DFT results

LDA run on hexagonal dipotassium disulfide (No. 189), Br_S (site 2 of 2), 16.7% Br (remark: doubtful) finished: total spin magnetic moment of the cell = 0.500 Bohr magnetons, highest spin magnetic moment among all atomic sites = 0.232 Bohr magnetons
LDA run on trigonal ordered In0.25Ga0.75Te0.25Se0.75 (No. 156), neutral Te_In, under -0.75% of biaxial strain in the (0001) plane (on the ordered crystal's own axes), 32-atom cell (remark: doubtful) finished: total spin magnetic moment of the cell = 0.000 Bohr magnetons, highest spin magnetic moment among all atomic sites = 0.000 Bohr magnetons
LAK run on wurtzite carborundum, In_Si, 1 in 18 (remark: doubtful: the moment doesn't fit the electron count, so bands are partly filled on this k-mesh) finished: total spin magnetic moment of the cell = 0.849 Bohr magnetons, highest spin magnetic moment among all atomic sites = 0.091 Bohr magnetons
PBEsol run on trigonal In3GaAl2P6 (No. 156), Sn_P (site 4 of 6), 4.17% Sn (remark: doubtful: the moment doesn't fit the electron count, so bands are partly filled on this k-mesh) finished: total spin magnetic moment of the cell = 0.556 Bohr magnetons, highest spin magnetic moment among all atomic sites = 0.128 Bohr magnetons
PBE+D3 run on tetragonal ordered CsNaTe0.5S0.5 (No. 99), Sb_S, 1 in 4 finished: total spin magnetic moment of the cell = 1 Bohr magnetons, highest spin magnetic moment among all atomic sites = 0.661 Bohr magnetons
PBE+D3(BJ) run on NaCl-type barium monoxide, neutral Vac_Ba, 32-atom cell finished: total spin magnetic moment of the cell = 2 Bohr magnetons, highest spin magnetic moment among all atomic sites = 0.260 Bohr magnetons
TPSS run on Nb2O5 (Pbam), Sn substituting for Nb, 1 in 8 finished: total spin magnetic moment of the cell = 1 Bohr magnetons, highest spin magnetic moment among all atomic sites = 0.527 Bohr magnetons
RPBE+D3 run on monoclinic Al3PAsSb (No. 8), neutral Vac_Al (next to 1 As, 1 P and 2 Sb), 54-atom cell (remark: doubtful: the moment doesn't fit the electron count, so bands are partly filled on this k-mesh) finished: total spin magnetic moment of the cell = 0.664 Bohr magnetons, highest spin magnetic moment among all atomic sites = 0.077 Bohr magnetons
WC run on rhombohedral aluminium oxide (No. 148), Ge_Al (site 2 of 3), 6.25% Ge finished: total spin magnetic moment of the cell = 0.999 Bohr magnetons, highest spin magnetic moment among all atomic sites = 0.336 Bohr magnetons
PBE run on Li3Cl2Br (P3m1), Se substituting for Br (site 1 of 2), 25% Se (remark: doubtful: the moment doesn't fit the electron count, so bands are partly filled on this k-mesh) finished: total spin magnetic moment of the cell = 0.556 Bohr magnetons, highest spin magnetic moment among all atomic sites = 0.233 Bohr magnetons
PBE run on monoclinic Na3BN2 (No. 14), Ge_B, 1 in 4 finished: total spin magnetic moment of the cell = 0.944 Bohr magnetons, highest spin magnetic moment among all atomic sites = 0.188 Bohr magnetons
PBE+D3 run on monoclinic ordered InP0.2As0.6Sb0.2 (No. 8), neutral Vac_As (site 2 of 3), 30-atom cell (remark: doubtful) finished: total spin magnetic moment of the cell = 0.210 Bohr magnetons, highest spin magnetic moment among all atomic sites = 0.036 Bohr magnetons
LDA run on rhombohedral Ga3Al4P7 (No. 160), Sn_P (site 4 of 7), 14.3% Sn (remark: doubtful) finished: total spin magnetic moment of the cell = 0.304 Bohr magnetons, highest spin magnetic moment among all atomic sites = 0.178 Bohr magnetons
LDA run on monoclinic Cd5HgS6 (No. 8), neutral Vac_Cd (site 3 of 5), 24-atom cell (remark: doubtful) finished: total spin magnetic moment of the cell = 0.315 Bohr magnetons, highest spin magnetic moment among all atomic sites = 0.090 Bohr magnetons
PBE run on monoclinic Al3SbP2 (No. 9), neutral Vac_P (site 2 of 2), 36-atom cell (remark: doubtful: the moment doesn't fit the electron count, so bands are partly filled on this k-mesh) finished: total spin magnetic moment of the cell = 0.539 Bohr magnetons, highest spin magnetic moment among all atomic sites = 0.039 Bohr magnetons
PBE run on vacancy-ordered double perovskite caesium hafnium iodide, neutral Vac_Cs, 36-atom cell (remark: doubtful) finished: total spin magnetic moment of the cell = 0.916 Bohr magnetons
PBEsol run on rhombohedral lanthanum yttriate (No. 155), Ba_Y, 1 in 6 (remark: doubtful: the moment doesn't fit the electron count, so bands are partly filled on this k-mesh) finished: total spin magnetic moment of the cell = 0.811 Bohr magnetons, highest spin magnetic moment among all atomic sites = 0.109 Bohr magnetons
PBE run on BaSrTi2O6 (P4mm), neutral Ti vacancy (6-fold site), 40-atom cell (remark: doubtful: the moment doesn't fit the electron count, so bands are partly filled on this k-mesh) finished: total spin magnetic moment of the cell = 2.553 Bohr magnetons, highest spin magnetic moment among all atomic sites = 0.335 Bohr magnetons
PBEsol run on NiBi2TiS6 (R3), Ge substituting for Bi (site 2 of 2), 1 in 8 (remark: not the ground state) finished: total spin magnetic moment of the cell = 7.03 Bohr magnetons, highest spin magnetic moment among all atomic sites = 1.077 Bohr magnetons
PBEsol run on Al2NP (P3m1), Si substituting for P, 11.1% Si (remark: doubtful) finished: total spin magnetic moment of the cell = 0.259 Bohr magnetons, highest spin magnetic moment among all atomic sites = 0.036 Bohr magnetons
PBE run on MgCdZn2O4 (Pm), Cu substituting for Zn (site 1 of 2), 12.5% Cu finished: total spin magnetic moment of the cell = 0.999 Bohr magnetons, highest spin magnetic moment among all atomic sites = 0.581 Bohr magnetons
HSE03 run on zinc-blende InAs (F-43m), neutral As vacancy, 32-atom cell (remark: doubtful) finished: total spin magnetic moment of the cell = 1 Bohr magnetons
PBE run on trigonal Pb3SiGe2C6 (No. 157), neutral Vac_Pb, 36-atom cell (remark: doubtful: the moment doesn't fit the electron count, so bands are partly filled on this k-mesh) finished: total spin magnetic moment of the cell = 1.778 Bohr magnetons, highest spin magnetic moment among all atomic sites = 0.436 Bohr magnetons
PBEsol run on GeSi5N8 (Pm), neutral Si vacancy (site 3 of 5), 28-atom cell (remark: doubtful: the moment doesn't fit the electron count, so bands are partly filled on this k-mesh) finished: total spin magnetic moment of the cell = 3.825 Bohr magnetons, highest spin magnetic moment among all atomic sites = 0.624 Bohr magnetons